Within G₀W₀@r2SCAN, Sc3As2S [P-3m1] is found to have a lifetime of electrons at 2 eV by G0W0 of 3.8 fs, an inelastic mean free path of electrons at 2 eV by G0W0 of 0.93 nm, an inelastic mean free path of electrons at 5 eV by G0W0 of 0.6 nm, a lifetime of holes at 2 eV by G0W0 of 18.2 fs and an inelastic mean free path of holes at 2 eV by G0W0 of 6.9 nm.
tetragonal GaAgS2 was studied in AMSET without the carriers' screening of phonons (r2SCAN's bands fitted to HSE06's, with spin-orbit coupling), where its Seebeck coefficient with 10¹⁹ electrons per cm³ at 900 K by AMSET equals -235 μV/K and its rate at which polar phonons scatter electrons in the pure crystal at 900 K equals 121.5 per ps.